Q: What does r²SCAN give for orthorhombic PRhTa in Pnma?
A: The root mean square Fermi velocity is 2.98 10⁵ m/s and the r2SCAN plasma frequency anisotropy ωp,max − ωp,min is 0.09 eV.

Task: estimate the vdW-DF3-opt2 result for hexagonal Mo2NbS6Tl3 in P-62m.
Answer: net magnetization 0.00 μB/atom